| Crystal | Symmetry | Case | Theory | Remark | Result |
|---|---|---|---|---|---|
| CH3C(C)C(CH)CH3(a) → CH3C(C)C(C)CH3(a) + H(a) on the Ru(10-11) facet | - | - | r2SCAN+rVV10//rev-vdW-DF2 | the same calculation in rev-vdW-DF2 missed its lab check | activation barrier from the adsorbed reactant 0.46 eV |
| Zn substituting for Al at the Σ5 (210)[001] symmetric tilt grain boundary in L1_2-Al3Sc | - | substituting for Al 1.3 Å from the boundary plane, one solute atom per 1.12 nm² | r2SCAN meta-GGA | not checked against measurements | segregation energy from a substitutional site in bulk Al3Sc (negative if bound) -0.31 eV |
| reaction cyclo[CH2CHCHCHCHCH]* → C6H6* + H* on Si-terminated C49-TiSi2(021) (axes a < c < b) | - | - | harmonic transition-state theory on optB88-vdW//rev-vdW-DF2 | the same calculation in rev-vdW-DF2 missed its lab check on barriers; the surface itself rearranges | log10 of the forward rate constant in s⁻¹ (200 °C) 5.7; log10 of the forward rate constant in s⁻¹ (300 °C) 7.3; log10 of the forward rate constant in s⁻¹ (400 °C) 8.4 |
| gas-phase reaction Si(CH3)3(N(CH3)2) + SiH3NHSiH3 → Si(CH3)3(N(SiH3)2) + HN(CH3)2 | - | second reactant: a molecular model of an imide bridge; surface modeled: silicon nitride | transition-state theory with Eckart tunneling on ωB97M-V//ωB97X-D3(BJ) | not checked against measurements | log10 of the reaction probability per collision (100 °C, high-pressure limit) -22.4; log10 of the reaction probability per collision (200 °C, high-pressure limit) -19.3; log10 of the reaction probability per collision (300 °C, high-pressure limit) -17.3; log10 of the reaction probability per collision (400 °C, high-pressure limit) -15.8 |
| 180° wall between polar domains on the (11-20) plane of wurtzite ZnO | - | the armchair inversion boundary, at +3% biaxial strain across the polar axis | HSE06 on r2SCAN+rVV10 geometries | not checked against measurements; small changes of the gap are unreliable | calculated band gap (of a single domain, on the supercell's k-mesh) 2.51 eV; calculated band gap (with the walls, on the supercell's k-mesh) 2.51 eV; valence band edge relative to a single domain's 0.01 eV; conduction band edge relative to a single domain's 0.02 eV |
| m-zirconium dioxide | - | interstitial fluorine atom (F_{i}), net spin 1 μB at charge 0 and 0 μB at charge -1, in a metastable form at charge 0 | DD-r2SCAN | - | mass-weighted displacement ΔQ between the charge states (0/-1) 2.84 amu^½ Å; largest displacement of an atom between the charge states (0/-1) 0.25 Å |
| NiAl3 | Pnma | vacancy on the aluminum sublattice (V_{Al}), site of multiplicity 8 and symmetry 1 | PBEsol + dilute-defect thermodynamics with r2SCAN vibrations | the same calculation in r2SCAN missed its lab check on diffusion in compounds | log10 of the equilibrium concentration per lattice site at 400 °C (stoichiometric crystal) -11.2; log10 of the equilibrium concentration per lattice site at 400 °C (0.2 at.% excess Al) -12.7; log10 of the equilibrium concentration per lattice site at 400 °C (0.2 at.% excess Ni) -10.0 |
| perovskite-phase SrTiO3 with 2 neodymium substituted for strontium and 1 strontium vacancy for every 4 formula units | - | lowest arrangement found, stress-free, space group Cm, pseudocubic axes a ≤ b ≤ c | GGA-PBEsol | not checked against measurements; omits the quantum motion that keeps real SrTiO3 non-polar; includes local shifts around the defects | mean polar displacement of Ti along a 0.000 Å; mean polar displacement of Ti along b 0.038 Å; mean polar displacement of Ti along c 0.038 Å |
| the reaction BH2N(CH3)2* → BHN(CH3)2* + H* on Mo(110) | - | - | harmonic transition-state theory on RPBE//rev-vdW-DF2 | - | log10 of the forward rate constant in s⁻¹ (200 °C) 9.9; log10 of the forward rate constant in s⁻¹ (300 °C) 10.6; log10 of the forward rate constant in s⁻¹ (400 °C) 11.1; log10 of the backward rate constant in s⁻¹ (300 °C, per site at unit coverages) 8.4; log10 of the reaction probability per collision from the gas (300 °C) 0.0 |
| hexagonal gallium(III) nitride | - | indium-for-gallium substitution (In_{Ga}), neutral, 1e20 defects/cm³, averaged over directions | PBEsol (partly with r2SCAN force constants) + T-matrix and Boltzmann transport | the same calculation in r2SCAN missed its lab check | lattice thermal conductivity at 300 K (with only the defect's mass change) 163 W/(m K); lattice thermal conductivity at 300 K (with only the defect's force-constant change) 189 W/(m K) |
| an isolated pair of neutral P and Pd atoms | - | lowest electronic state found, classical scattering by the repulsive part of the potential, P striking Pd at rest, by laboratory energy | scalar-relativistic r2SCAN | not checked against measurements | nuclear stopping cross section (at 129 eV) 162 eV Å²; nuclear stopping cross section (at 387 eV) 311 eV Å²; nuclear stopping cross section (at 1291 eV) 537 eV Å²; nuclear stopping cross section (at 3873 eV) 778 eV Å² |
| 18-cation-layer unsupported (110) slab of anatase TiO2 (space group I41/amd) | - | bare | r2SCAN+rVV10 | not checked against measurements | mean bond length in cation layer 7 (counted from the surface, mean of both faces) 1.943 Å; mean bond length in cation layer 8 (counted from the surface, mean of both faces) 1.946 Å; mean bond length in cation layer 9 (counted from the surface, mean of both faces) 1.945 Å |
| amorphous indium gallium zinc oxide with an atomic ratio of In:Ga:Zn = 3:1:2 | - | O atom (bonded to 1 In, 1 Ga and 1 Zn; 2.87 Å from the defect) at an O vacancy (charge +2; the missing O was bonded to 1 In and 3 Zn; nearest metals Zn at 2.2 Å, In at 2.3 Å, Zn at 2.5 Å, Zn at 2.5 Å and Zn at 3.4 Å) | HSE06 on r2SCAN geometries | such values missed their lab check; a learned potential made the glass | quadrupole coupling C_Q of ¹⁷O 5.85 MHz |
| baddeleyite-type hafnia | - | phosphorus-for-oxygen substitution (P_{O}), charge 0, spin 1/2, on the O site with 3 Hf at a mean 2.08 Å, about C1 symmetry, nucleus: O with 4 Hf at 2.16 to 2.24 Å, 2.76 Å from the atom with the most spin | r2SCAN on HSE06 geometries | this charge is never the stable one | quadrupole coupling eQVzz/h of ¹⁷O -0.54 MHz; net spin on the atom (in its Voronoi cell) 0.077 electrons |
| wurtzite GaN with Sc on 25% of the cation sites | - | (0001) film at +2% biaxial strain, one quasi-random Ga36Sc12N48 cell, uniform polarization reversal through the layered hexagonal structure | r2SCAN+rVV10 | not checked against measurements | switching barrier 282.1 meV per formula unit; energy of the reversed state relative to the start, with the dopants left in place 2.6 meV per formula unit |
| Hf(C5H5)2Cl2 in the solid state | - | molecular crystal, space group P-1, 4 formula units per primitive cell, hypothetical packing copied from the Zr analogue | rev-vdW-DF2 | this method missed its lab check on differences between like compounds | change in zero-point energy on sublimation -2.6 kJ/mol |
| isolated system of one neutral aluminum atom and one neutral palladium atom | - | lowest electronic state found, spin-unrestricted | scalar-relativistic r2SCAN | - | net number of unpaired spins (1.1 Å apart) 1; net number of unpaired spins (1.2 Å apart) 1; net number of unpaired spins (1.3 Å apart) 1; net number of unpaired spins (1.4 Å apart) 1; net number of unpaired spins (1.5 Å apart) 1; net number of unpaired spins (1.6 Å apart) 1 |
| isolated system of one neutral nitrogen atom and one neutral tungsten atom | - | lowest electronic state found, head-on collision, by centre-of-mass energy | scalar-relativistic r2SCAN | not checked against measurements; lacks spin-orbit coupling, which matters here | distance of closest approach (at 1 eV) 1.302 Å; distance of closest approach (at 3 eV) 1.267 Å; distance of closest approach (at 10 eV) 1.182 Å; distance of closest approach (at 30 eV) 1.045 Å; distance of closest approach (at 100 eV) 0.850 Å |
| antimony-doped silicon (Fd-3m) with a substitutional dopant concentration of 3.9×10²⁰ cm⁻³ (0.781 at.%) | - | periodic array of neutral dopants, at the undoped r2SCAN lattice, no spin-orbit coupling | HSE06 on r2SCAN geometries | not checked against measurements | Fermi level above the conduction band edge 0.164 eV |
| low-density a-InGaZnO4 model with ρ = 4.75 g·cm⁻³ | - | Ga atom (bonded to 4 O at 1.80 to 1.88 Å), defect-free, quenched sample 3 | LAK on r2SCAN geometries | such values missed their lab check; a learned potential made the glass | quadrupole coupling C_Q of ⁷¹Ga -11.8 MHz |
| CO2 adsorbed on Al-terminated γ-TiAl(110) | - | - | rev-vdW-DF2 | this method missed its lab check on binding energies | harmonic free energy of adsorption at 10 Pa (200 °C) -0.02 eV; harmonic free energy of adsorption at 10 Pa (300 °C) 0.23 eV; harmonic free energy of adsorption at 10 Pa (400 °C) 0.48 eV |
| clean Si(001)-2×1 | - | gain peak (mostly the P-H stretch of PH2 bonded to Si) in the infrared difference spectrum (after less before, reacting groups only, field normal to the surface, 20 cm-1 line width) of the step PH3(g) → PH2* + H* (at the two atoms of one dimer (bare Si and bare Si)), 2.4 nm² cell | r2SCAN+rVV10 | the product may have lower forms | harmonic wavenumber 2356 cm-1 |
| ligand-exchange reaction RuOF4 + SiH3N(CH3)2 → RuO(N(CH3)2)F3 + SiH3F in the gas phase | - | - | PBE0-D3(BJ)//ωB97X-D3(BJ) | not checked against measurements | activation enthalpy at 298 K (from separated reactants, singlet path) -90.6 kJ/mol |
| bilayer SnSe2 (parallel, AbC BcA stacking) | - | sites lettered from the bottom, anions in capitals | r2SCAN+rVV10 | - | interlayer spacing between the facing atomic planes 3.231 Å; interlayer shear mode of rigid layers 12.5 cm-1; interlayer breathing mode of rigid layers 25.3 cm-1 |